Computed values

C14 NbMn2, V_{Mn}⁰ defect (site 2 of 2), simulation box of 36 atoms; hybrid DFT (HSE06); density of states within about 0.4 eV of the Fermi energy 0.792 states/eV per atom
1T-VSe2 (space group P-3m1), Zr substituting for V, 1 in 9; r²SCAN+D3(BJ) (remark: not the ground state; doubtful); density of states within about 0.4 eV of the Fermi energy 0.626 states/eV per atom
Ga5N4P (space group No. 160); DFT (LDA); density of states within about 0.4 eV of the Fermi energy 0.061 states/eV per atom
orthorhombic Pt3Si; r²SCAN+rVV10+SOC; density of states within about 0.4 eV of the Fermi energy 0.302 states/eV per atom
Mg10LaPd2 (space group No. 2), Mg_{Pd}⁰ defect, simulation box of 26 atoms; hybrid DFT (HSE06); density of states within about 0.4 eV of the Fermi energy 0.432 states/eV per atom
hexagonal Fe3Sn, In_{Fe} defect, site fraction 1/18; optB88-vdW; density of states within about 0.4 eV of the Fermi energy 0.805 states/eV per atom; spin polarisation in the vicinity of the Fermi level -28.36 %; net spin magnetisation per cell 39.59 Bohr magnetons; maximum spin magnetic moment on a single atom 2.417 Bohr magnetons
A15 trimolybdenum silicide, Sr_{Mo} defect, site fraction 1/24; SOGGA; density of states within about 0.4 eV of the Fermi energy 0.500 states/eV per atom
Ti3AlC2 (space group P63/mmc); HSE12s; density of states within about 0.4 eV of the Fermi energy 0.241 states/eV per atom
Ba2PtAs2 (space group C2/m), Te substituting for As (3-fold site), 1 in 12; HSEsol; density of states within about 0.4 eV of the Fermi energy 0.247 states/eV per atom
TiNiAl5 (space group No. 123), Zn_{Ni} defect, site fraction 1/4; HISS; density of states within about 0.4 eV of the Fermi energy 0.361 states/eV per atom
Ti2TaMoSi4 (space group No. 25), Mo_{Ti}⁰ defect (next to 4 Mo, 6 Si and 2 Ti), simulation box of 32 atoms; DFT-PBEsol; density of states within about 0.4 eV of the Fermi energy 0.540 states/eV per atom
La2PdZnAs2O2 (space group P-4m2); vdW-DF3-opt2; density of states within about 0.4 eV of the Fermi energy 0.401 states/eV per atom
Hf3In4 (space group P4/mbm), Nb substituting for Hf (10-fold site), 1 in 12; r²SCAN+D3(BJ)-ATM+SOC; density of states within about 0.4 eV of the Fermi energy 0.666 states/eV per atom
Au2Cu3 (space group No. 166), V_{Cu}⁰ defect, simulation box of 35 atoms; r²SCAN+SOC; density of states within about 0.4 eV of the Fermi energy 0.290 states/eV per atom
Ta10Ga6C (space group No. 162), V_{Ta}⁰ defect (site 2 of 3), simulation box of 34 atoms; r²SCAN+D3(BJ); density of states within about 0.4 eV of the Fermi energy 0.433 states/eV per atom
Cu2CoGeS4 (space group I-42m), Ga substituting for Ge, 1 in 4; DFT-PBEsol (remark: not the ground state); density of states within about 0.4 eV of the Fermi energy 0.480 states/eV per atom; spin polarisation in the vicinity of the Fermi level -32.59 %; net spin magnetisation per cell 10.99 Bohr magnetons; maximum spin magnetic moment on a single atom 1.911 Bohr magnetons